Computed values

beta-silicon nitride (0001), 4.4-Å-thick slab | LDA | calculated band gap 1.4 eV [lab value: bulk Si3N4 (amorphous): band gap 5.0 eV (298 K)]
ordered W₀.₅Mo₀.₅Se₂ [Pmma], isolated sheet, 1L | LDA | hole effective mass (harmonic mean over directions) 0.528 m0
Hf₂NbN₃ (001) [Cmcm], 6.7-Å-thick slab | LDA | average DOS within approximately ±0.2 eV of the Fermi level 0.411 states/eV per atom
orthorhombic NiGe [Pnma], (010) surface, 3.4 Å film | PBEsol | work function 4.9 eV
Si₂GeN₄ (010) [P2₁/m], 5.9-Å-thick slab | HSE06@PBE | calculated band gap 3.0 eV
Cu4O3 [I41/amd], neutral Cu vacancy (2-fold site), 28-atom cell, Cu-rich | PBE | energy of formation 0.6 eV
1T-titanium diselenide, neutral vacancy on the titanium sublattice, periodic cell with 27 atoms | vdW-DF-cx | average DOS within approximately ±0.4 eV of the Fermi level 0.390 states/eV per atom
GeSi₂O₆ [C2], nitrogen atom occupying an oxygen lattice site (site 2 of 3), 4.17% N substitution | PBE | calculated largest Eg near the Fermi energy 3.091 eV | calculated energy of the lowest unoccupied state relative to the highest occupied state 1.066 eV